Calculated properties

MoAlOCl4 in C2, on the lattice of MoTlOCl4; r2SCAN; magnetic moment 0.4 Bohr magnetons per atom
Hf3Ru2Pd in P4/mmm; r2SCAN; DOS near EF (about ±0.2 eV) 0.565 states/eV per atom
Al₂Te₂ClBr in Cm; PBEsol+D3(BJ)-ATM; volume 29 Å3/atom
LaPt4Pd in P-6m2; PBEsol; DOS near EF (about ±0.2 eV) 0.713 states/eV per atom; arithmetic mean of the Voigt and Reuss shear moduli 80.58 GPa; VRH Young's modulus 212.4 GPa; c11 295.0 GPa; c12 145.2 GPa; c13 132.2 GPa
ZrSnPt₆ in Fm-3m; PET-OMAD-S (machine-learned potential); arithmetic mean of the Voigt and Reuss shear moduli 83.13 GPa; VRH Young's modulus 221.0 GPa; max. Γ phonon freq. (computed cell) 179.4 cm^-1; mixing energy relative to ZrPt₃ and SnPt₃ in the Pm-3m structure 20.93 meV per atom; Hill-averaged Poisson ratio 0.329; polycrystalline longitudinal sound velocity 4.266 km/s
CdSiS₃ in R-3; r2SCAN+D3(BJ)-ATM; volume 19 Å3/atom
InAl₃AsSb₃ in Amm2; rev-vdW-DF2; compression modulus 50 GPa
Lu₂PbI₂ in R-3m, -2.25% biaxial strain parallel to (0001); r2SCAN+D3(BJ); strain perpendicular to the (0001) plane 1.553 %
Ga8TeSe7 in P3m1, +0.75% uniaxial strain along [11-20]; rVV10; lowest optical-branch frequency at the BZ center (negative for an imaginary mode) 11.76 cm^-1
MgZn3Ge4O12 in C2; evGW0@PBEsol; calculated band-gap energy 4.7 eV
Cd₂Hg₂SeTe₃ in Pmm2; r2SCAN (remark: without LO-TO splitting); highest phonon wavenumber at q = 0 (without LO–TO splitting) 163 cm^-1
ScRhH₆ in R-3m; PET-OMat-S (machine-learned potential); ΔEf -0.3 eV atom⁻¹
Sn₂Sc₂Te₅ in P-3m1; rVV10; ΔEf -0.7 eV atom⁻¹
WNbS2Se2 in P-6m2; r2SCAN+D3(BJ) (remark: without LO-TO splitting); highest phonon wavenumber at q = 0 (without LO–TO splitting) 417 cm^-1
W₃SiGe₅ in C2; r2SCAN; volume 15 Å3/atom
MoRuHg in I4mm; LDA; DOS near EF (about ±0.2 eV) 0.750 states/eV per atom; mean carrier speed at the Fermi energy 4.299 10⁵ m/s